{"compound": "KNa2LiRh2O6", "space_group": "C2/m", "method": "HSE06", "max abs(m) in Rh atomic spheres [μ_B]": 0.56, "max abs(m) in O atomic spheres [μ_B]": 0.11}
{"compound": "tetragonal CrAsO4 (chromic arsenate)", "space_group": "I41md", "method": "HSE06", "max abs(m) in Cr atomic spheres [μ_B]": 2.39}